DFT results

- MgCuP in F-43m, (110) surface, 8.2 Å film: N12-SX calculated bandgap energy 1.22 eV